Computed values

TiMoGe2Si2 (Amm2), +2% uniaxial strain along [001] by SOGGA → atomic volume 14.4 Å3/atom
In4GaAlP6 (P3m1) by DFT (PBEsol) (remark: doubtful: two programs disagree under PBEsol) → formation enthalpy -0.27 eV/atom
tetragonal NiFe<sub>2</sub>ZnN (P4/mmm, tetragonal) by DFT (PBEsol) → lowest zone-center optical phonon frequency (negative if imaginary) 146.6 1/cm
Pt2IBr3 (P1), -3% biaxial strain in the (001) plane by DFT (r2SCAN) (remark: without LO-TO splitting) → highest Γ-point phonon frequency 240 1/cm